Calculated properties

NiTeO₄(110) slab [Imma, #74], t_film = 4.3 Å
functional: PBEsol+DMFT
remark: not the ground state
largest long-lived d-shell local moment in the paramagnetic state: 1.886 μ_B
largest instantaneous d-shell moment m_inst: 1.921 μ_B

Pt₃Zn₂(110) slab [P4/mmm, #123], t_film = 6.0 Å
functional: PBEsol
calculated band gap: 0.00 eV

ordered Al₀.₇₅Ga₀.₂₅Te₀.₂₅Se₀.₂₅S₀.₅ [Pm, #6]
functional: HSE06
calculated band gap: 2.17 eV

ordered Mg₀.₂Zn₀.₈S₀.₆Te₀.₄ [Cm, #8], neutral Cu interstitial, 30-atom supercell
functional: r²SCAN
remark: doubtful: the moment doesn't fit the electron count, so bands are partly filled on this k-mesh
calculated largest energy gap near the Fermi level: 0.358 eV
calculated HOMO-LUMO energy gap ΔEHL: 0.000 eV

tetragonal AgTaO₃
functional: HSE06
lattice constant a: 5.549 Å
lattice parameter c: 3.961 Å
ρ: 9.171 g cm⁻³
average nearest-neighbor distance ⟨dNN⟩: 2.102 Å
shortest interatomic distance d_min: 1.981 Å
experiment: AgTaO3 (perovskite type): density 9.244 g/cm³ (X-ray cell volume)

Ti₂CrZn [P4/mmm, #123]
functional: PBEsol
DOS within ~0.2 eV of EF: 0.967 states/eV per atom
average band velocity magnitude at EF: 2.842 10⁵ m/s
VRH shear modulus G: 44.40 GPa
VRH Young's modulus: 120.7 GPa
elastic stiffness c11: 233.0 GPa
elastic stiffness c12: 109.9 GPa

Ti2Co4Al3 [P-3m1], neutral Ti vacancy, 36-atom cell, from the pure elements
functional: r²SCAN
remark: doubtful
E_f: 3.32 eV

HfZrN [P3m1]
functional: r²SCAN
DOS within ~0.2 eV of EF: 0.794 states/eV per atom
average band velocity magnitude at EF: 2.991 10⁵ m/s

NiAgCu₂(112̄0) slab [R3m, #160], t_film = 6.6 Å
functional: PBEsol
net magnetic moment μ: 0.09 μ_B/atom

Pd₈ZnIn₂(110) slab [C2/m, #12], t_film = 3.9 Å
functional: r²SCAN
surface energy σ: 1.58 J m-2

HfMoPt₄Si₆ [Pm, #6], Al atom occupying a Si lattice site (next to 2 Hf, 2 Mo and 2 Pt), 1-in-12 replacement
functional: rev-vdW-DF2
DOS within ~0.4 eV of EF: 0.314 states/eV per atom

cubic ZnTe, P atom occupying a Zn lattice site, 1-in-16 replacement
functional: PBEsol
substitution energy E_sub: 3.37 eV

ordered Cd₀.₇₅Zn₀.₂₅Se₀.₇₅Te₀.₂₅ [Cm, #8]
functional: HSE06
enthalpy of formation: -0.72 eV/atom

Y₂PdGe [P2₁/m, #11]
functional: PBEsol
enthalpy of formation: -0.93 eV/atom

ZrTaSn₂Se₈ [P2/m, #10], 2D slab, layer count 1
functional: rVV10
vacuum work function: 5.62 eV

TaMo, (001) surface slab, approximately 11 Å thick, {110} in cubic notation
functional: PBEsol
vacuum work function: 4.80 eV